Calculated properties

r2SCAN predicts that TiMnPt2 (space group P4/mmm) has an average QTAIM atomic volume of Ti of 9.3 Å³, an average QTAIM atomic volume of Mn of 10.9 Å³ and an average QTAIM atomic volume of Pt of 19.5 Å³.
r2SCAN gives VFe₄Pd (space group F4̄3m) a Bader partial charge averaged over V sites of 1.03 e, a Bader partial charge averaged over Fe sites of -0.07 e and a Bader partial charge averaged over Pd sites of -0.74 e.
r²SCAN+U gives SrMnAsO₆ (space group P312) an abs. cross section per particle volume (small sphere in water, 400–700 nm) of 2.4 μm²/μm³ and an abs. cross section per particle volume (small sphere in water, 700–1350 nm) of 12 μm²/μm³.
r2SCAN gives Mo₂Ir₃B₅ (space group Imm2) an abs. cross section per particle volume (small sphere in water, 400–700 nm) of 11 μm²/μm³ and an abs. cross section per particle volume (small sphere in water, 700–1350 nm) of 4.5 μm²/μm³.
r²SCAN+U gives Ca₂SnVO₆ (space group P2₁/c) a principal component of the electric field gradient at the calcium site of -2.46 ×10²¹ V/m², an electric field gradient asymmetry η at the calcium nucleus of 0.27, an absolute value of the nuclear quadrupole coupling constant of calcium of 2.43 MHz, a Ca NQR frequency ν_NQR (highest line) of 0.517 MHz, a principal component of the electric field gradient at the tin site of 8.16 ×10²¹ V/m² and an electric field gradient asymmetry η at the tin nucleus of 0.33.
r2SCAN gives KUO₂(NO₃)₃ (space group C2/c) a Bader partial charge averaged over K sites of 0.92 e, a Bader partial charge averaged over U sites of 3.05 e, a Bader partial charge averaged over N sites of 0.89 e and a Bader partial charge averaged over O sites of -0.60 e.
r2SCAN predicts that Y2Pd2B2CN (space group P4mm) has a N(EF) of 0.31 per eV per atom.
r²SCAN+U gives Li₇Co₅O₁₂ (space group P1̄) an energy above the convex hull of 0.0 meV per atom and a ρ_calc of 4.65 g/cm^3.
HSE06 predicts that Tl₂ThF₆ (space group P6̄2m) has a calculated E_gap of 4.8 eV.
r²SCAN+U gives BaMnP₂O₇ (space group P1̄) an absolute value of the nuclear quadrupole coupling constant of manganese of 52.5 MHz and a Mn NQR frequency ν_NQR (highest line) of 15.1 MHz.
r2SCAN predicts that CoPt (space group C2/m) has a Bader partial charge averaged over Co sites of 0.50 e and a Bader partial charge averaged over Pt sites of -0.50 e.
r2SCAN predicts that LaPd₂SiP (space group I4mm) has an abs. cross section per particle volume (small sphere in water, 400–700 nm) of 17 μm²/μm³ and an abs. cross section per particle volume (small sphere in water, 700–1350 nm) of 8.2 μm²/μm³.
r²SCAN+rVV10 gives YSbSe3 (space group R-3) a me* (∥ ab) of 0.90 m_e and an electron effective mass along c of 0.37 m_e.
r2SCAN predicts that V₄Co₂N (space group Fd3̄m) (remark: metallic, and in good metals electrons carry most of the heat) has a ratio of bulk modulus to shear modulus of 1.95, a longitudinal sound velocity of 7.54 km s⁻¹, a transverse sound velocity of 4.16 km s⁻¹, an average sound velocity of 4.63 km s⁻¹, a Debye characteristic temperature of 617 K and a minimum lattice contribution to the thermal conductivity of 1.8 W/m-K.
r²SCAN+rVV10 shifted to the HSE06 gap gives K₂GeBr₂Cl₂ (space group I4/mmm) a refractive index extrapolated to infinite wavelength of 2.07, an ε_inf of 4.30, an optical constant n at 589 nm of 2.39, a birefringence Δn at long wavelengths of 0.186, a 589 nm birefringence of 0.537 and a direct absorption onset at α = 1 μm⁻¹ of 1.93 eV.
r2SCAN predicts that La₂Au₃Ga (space group Pmm2) has an average QTAIM atomic volume of La of 21.8 Å³, an average QTAIM atomic volume of Au of 26.5 Å³ and an average QTAIM atomic volume of Ga of 20.3 Å³.